Computed values

When a 2D sheet of HfSeTe [No. 156] (3 layers thick) is calculated with DFT-LDA (remark: doubtful), the work function is 5.10 eV. We ran DFT (PBEsol) on a (11-20)-oriented hcp Re surface [No. 194] (t_film = 9.6 Å) and found that its work function is 4.48 eV. In the lab, it shows a work function of 5.08 eV (single crystal, (11-20) face, clean surface, field emission). When the (010) surface of Ca2WN2 [C2/m] (7.8 Å film) is calculated with DFT (PBE), the work function is 3.11 eV. When the (111) surface of fluorite-type CoSi2 [Fm-3m] (9.2 Å film) is calculated with DFT-LDA, the work function is 5.36 eV. As measured, CoSi2 (Fm-3m) has a work function of 4.4 eV.